Within DFT-r2SCAN, Mg5Pt6Zn (Immm) is found to have a density of states at the Fermi level with spin-orbit coupling of 0.29 per eV per atom and a cohesion energy calculated with SO coupling of 4.21 eV per atom. Within r2SCAN+rVV10 shifted to the HSE06 gap, YHoK2Te4 (P2/m, no. 10) (remark: 4f levels left out) is found to have a calculated offset of the absorption onset above the band gap of 0.98 eV, a photon energy hν at the 10 per micron onset of direct absorption of 2.97 eV, a direct absorption coefficient at 589 nm of 0.00 per μm and a η_max of an ideal 0.5 μm thick solar cell (direct transitions only) of 3.5 %. Pt4NbCa2Ge3 (P-4m2, no. 115) was studied in DFT-r2SCAN, where its CIE L* equals 74, its redness (a*) equals 2, its yellowness (b*) equals -3 and its CIELAB chroma equals 4. Within r2SCAN+rVV10, PuHgH2Cl8 (P-1, no. 2) is found to have a hole effective mass at 16° from [10−1] of 5.0 m_e, a hole effective mass at 6° from [1−11] of 9.9 m_e and a hole effective mass at 20° from [111] of 12 m_e. Within DFT-r2SCAN, PbAs2O6 (P63/mcm, no. 193) is found to have an average partial charge on lead by Bader partitioning of 1.57 e, an average partial charge on arsenic by Bader partitioning of 2.86 e and an average partial charge on oxygen by Bader partitioning of -1.22 e. Within DFT-r2SCAN, SnGa2Sr (Pnma, no. 62) is found to have an interband part of Im ε(ω) at a photon energy of 3 eV of 17 and an interband part of Im ε(ω) at a photon energy of 5 eV of 5.3. Within DFT-r2SCAN, Ba2PtAg (Amm2) is found to have an average partial charge on barium by Bader partitioning of 1.18 e, an average partial charge on platinum by Bader partitioning of -1.48 e and an average partial charge on silver by Bader partitioning of -0.87 e. Within DFT-r2SCAN, AlGa2Ti (I-4m2, no. 119) is found to have a n(Ti 3d) per atom summed over filled states of 3.1, a band center ε_3d − EF of occupied Ti states of -1.51 eV, a n(Ga 4s) per atom summed over filled states of 1.1, a band center ε_4s − EF of occupied Ga states of -6.25 eV, a n(Ga 4p) per atom summed over filled states of 2.2 and a band center ε_4p − EF of occupied Ga states of -3.65 eV. ordered ScMg0.5Zn1.5 (P-3m1, no. 164) was studied in DFT-r2SCAN, where its position of the reflectivity dip equals 460 nm and its dip reflectance equals 45 %. Within DFT-r2SCAN, ordered La3Sn0.5Ge0.5 (P4/mmm, no. 123) is found to have an average partial charge on lanthanum by Bader partitioning of 0.61 e, an average partial charge on tin by Bader partitioning of -1.84 e and an average partial charge on germanium by Bader partitioning of -1.84 e. Within r2SCAN+rVV10, Bi2O5Te (Aem2, no. 39) is found to have a main component Vzz of the EFG tensor at Te of -45.0 ×10²¹ V/m² and an EFG asymmetry (Te) of 0.03. NaPrTiO4 (P4/nmm) was studied in DFT-r2SCAN, where its n(Pr 5d) per atom summed over filled states equals 1.2, its praseodymium 5d band centre (filled states only, valence band top at zero) equals -2.10 eV, its n(Ti 3d) per atom summed over filled states equals 2.0, its titanium 3d band centre (filled states only, valence band top at zero) equals -3.06 eV, its n(O 2p) per atom summed over filled states equals 4.9 and its oxygen 2p band centre (filled states only, valence band top at zero) equals -1.91 eV. Sn7Fe3 (Im-3m, no. 229) was studied in DFT-r2SCAN, where its shortest Fe–Fe distance equals 2.58 Å, its first-neighbor distance r(Fe–Sn) equals 2.69 Å and its shortest Sn–Sn distance equals 2.87 Å. Ti5MnTe10 (P-1, no. 2) was studied in r2SCAN+rVV10, where its ωp equals 2.04 eV, its rms Fermi velocity ⟨v_F²⟩^(1/2) equals 2.87 ×10⁵ m/s, its interconnect figure of merit ρλ equals 38.6 ×10⁻¹⁶ Ω m², its lowest plasma frequency ωp equals 0.99 eV, its largest principal plasma frequency equals 2.41 eV and its product of resistivity and electron mean free path along the most favourable axis equals 28.4 ×10⁻¹⁶ Ω m². Cs2RbIF6 (P-1) was studied in DFT-HSE06, where its calculated min. direct gap equals 5.00 eV, its calculated band gap in the presence of spin-orbit coupling equals 4.76 eV and its calculated min. direct gap (incl. SOC) equals 4.91 eV. Within DFT-r2SCAN, ZnRh5Fe2B2 (P4/mbm, no. 127) is found to have a magnetic moment per atom of 0.88 μB/atom.